Crystal  Case  Theory  Remark  Result
P-3m1 Ni2In3(0001)/P6_3/mmc chromium aluminum carbide (0001) stack  -  r²SCAN+rVV10  -  work of separation 3.10 J m-2; shortest nearest-neighbour distance across the interface 2.57 angstrom; work function of Ni2In3 minus that of Cr2AlC -0.39 eV
Ti3Be–amorphous zirconia interface  -  r²SCAN  a learned potential made the glass  metal work function after separation from the dielectric 3.703 eV; unrelaxed work of adhesion 4.428 J m-2
HfTi on amorphous Al2O3  -  r²SCAN  a learned potential made the glass; this method failed a lab check: effective work function on HfO₂  metal gate effective work function 3.789 eV
Mg(0001) on VC(110) (rock salt structure)  -  r²SCAN+rVV10  -  interfacial distance 1.80 angstrom
substitutional Be on the Al or Ga site at the AlN/GaN(0001) heterointerface  2.85×10¹⁴/cm²  r²SCAN  -  E_rel (Ga site, GaN interior, main interface site = 0) 0.04 eV; energy on the Ga site in the fifth atomic layer of GaN relative to the main interface site 0.01 eV; site energy for Ga-site substitution in the third atomic plane of GaN (referenced to the main interfacial site) 0.00 eV; energy on the Ga site in the first atomic layer of GaN relative to the main interface site 0.02 eV; energy at the Al site in the second atomic layer of AlN relative to the main interface site 0.21 eV; E_rel (Al site, AlN interior, main interface site = 0) 0.43 eV
P21/c LaTaO4(001) on Pnma NaMgF3(001)  -  r²SCAN+rVV10  -  work of separation 1.00 J m-2; shortest nearest-neighbour distance across the interface 2.21 angstrom; interface dipole (ID) -0.20 eV
BL AlS  -  r²SCAN+rVV10  this method failed a lab check: work of separation  work of separation 0.228 J m-2
amorphous B0.6Si0.4O1.46N0.16/4H-SiC stack  -  dielectric-dependent PBE0  a learned potential made the glass  calculated insulator band gap 9.292 eV